DFT results

- Ag₃PSe₄ (space group Cm, #8), spin-paired calculation: r²SCAN+rVV10 calculated least direct gap 0.80 eV
- Nb₂V₄O₉ (space group P3̄c1, #165): r²SCANh calculated least direct gap 1.48 eV, calculated band gap with spin-orbit coupling 1.45 eV, density 5.40 g/cm³, energy above competing phases 2 meV/atom
- Ir₂Pt₃P₁₀ (space group P2₁/c, #14): HSE06 hybrid DFT calculated least direct gap 1.66 eV, calculated band gap with spin-orbit coupling 1.46 eV
- Rb₂PtF₆ (space group P3̄m1, #164): r²SCAN0 calculated least direct gap 6.29 eV, density 5.51 g/cm³, energy above competing phases -76 meV/atom
- AlOF (space group Cmmm, #65): r2SCAN meta-GGA calculated least direct gap 6.50 eV
- Al₃AsS₆ (space group P6₃, #173): HSE06 hybrid DFT calculated least direct gap 3.61 eV
- Sm₂Zr₂O₇ (space group Fd3̄m, #227): r2SCAN meta-GGA (remark: 4f levels left out) calculated least direct gap 3.83 eV
- MgTe₂ (space group Pbca, #61): HSE06 hybrid DFT calculated least direct gap 1.63 eV